Computed values

HSE06 gives C22H40N4 (P-1) a calculated E_g^dir of 2.74 eV and a calculated E_gap with SO coupling of 2.72 eV.
r2SCAN gives Co2Mn (Fd-3m) a reflectance (λ = 450 nm) of 57 %, a reflectance (λ = 550 nm) of 58 %, a reflectance (λ = 633 nm) of 57 % and a reflectance (λ = 650 nm) of 58 %.
r2SCAN+rVV10 gives C13H9BrN4 (Cc) a principal component of the electric field gradient at the bromine site of 73.3 ×10²¹ V/m², a Br quadrupolar asymmetry parameter η_Q of 0.07, an absolute value of the nuclear quadrupole coupling constant of bromine of 547 MHz and a highest zero-field quadrupole resonance frequency of the Br nuclei of 274 MHz.
r2SCAN gives ScHf4P5 (R-3m) a calculated bandgap of 0.0 eV.
r2SCAN shifted to the HSE06 gap + SOC predicts that Bi4Te3Se3 (Cm) has a long-wavelength refractive index of 5.34, an electronic dielectric constant of 28.5, a refractive index at 589 nm of 4.87, a long-wavelength refractive-index anisotropy of 0.861, a birefringence at a wavelength of 589 nm of 0.806 and a direct-transition absorption onset at α = 1 × 10⁴ cm⁻¹ of 0.36 eV.
r2SCAN predicts that PdMgF6 (P-31c) has an electron band mass of 3.70 m_e.
r2SCAN predicts that In4ScY3 (P4/mmm) has a closest Sc–In contact distance of 3.09 angstrom and a closest Y–In contact distance of 3.25 angstrom.
r2SCAN predicts that Ga3Pd4Sr2Ge (P-4m2) has a DOS(E_F) of 0.45 per eV per atom.
r2SCAN+U predicts that MnBaAsO6 (P312) has an E_form of -1.9 eV atom⁻¹.
r2SCAN gives Ba3MgZn7 (Cmcm) a shortest Zn–Zn distance of 2.47 angstrom, a closest Mg–Zn contact distance of 3.03 angstrom and a closest Ba–Zn contact distance of 3.46 angstrom.
r2SCAN+rVV10 predicts that PtSr2Cl8 (C2/m) has a closest Pt–Cl contact distance of 2.31 angstrom and a closest Sr–Cl contact distance of 2.79 angstrom.
r2SCAN gives Ga3Y5 (P63/mcm) an Y 4d partial density of states at the Fermi level per eV per Y atom of 0.82, a Ga 4s partial density of states at the Fermi level per eV per Ga atom of 0.016 and a Ga 4p partial density of states at the Fermi level per eV per Ga atom of 0.90.